Computed values

Within r2SCAN+rVV10, HfO2 in the monoclinic P21/c phase, Y substituting on 3.12% of cation sites and F on 1.56% of anion sites (stress-free, Hf31YO63F SQS supercell, one configuration) is found to have a monoclinic angle of 99.2 degrees and a volume per cation site of 34.46 Å³.